Within DFT-r2SCAN, an interstitial tantalum atom in α-alumina [R-3c, #167] (μ_tot(q = 0) = 1 μB, μ_tot(q = -1) = 2 μB, q = 0 in a metastable atomic configuration) (remark: one charge is never the lowest (negative U); the spin is unsure) is found to have a mass-weighted lattice relaxation ΔQ between the 0 and -1 charge states of 5.79 amu^½ Å and a largest atomic displacement between the 0 and -1 charge states of 0.80 Å. Carbon replacing oxygen paired with a vacancy on the oxygen sublattice in m-hafnium oxide (O sites: CN = 4 to Hf, d_avg = 2.20 Å, and CN = 3 to Hf, d_avg = 2.08 Å, M = 1 μB (q = -1), 0 μB (q = -2), metastable at q = -2) was studied in DD-r2SCAN, where its mass-weighted lattice relaxation ΔQ between the -1 and -2 charge states equals 3.28 amu^½ Å and its largest atomic displacement between the -1 and -2 charge states equals 0.15 Å.